Calculated properties

RPBE//r2SCAN+rVV10 predicts that silicon (100) surface, initially bare with p(2×2) buckled dimers, with 6.8 × 10¹⁴ Cl atoms/cm² adsorbed (surface area of 1.18 nm² per cell) (remark: r2SCAN+rVV10 missed its lab check on level shifts) has a shift of the vacuum level from the unmodified surface, relative to the potential deep in the slab of 0.68 eV.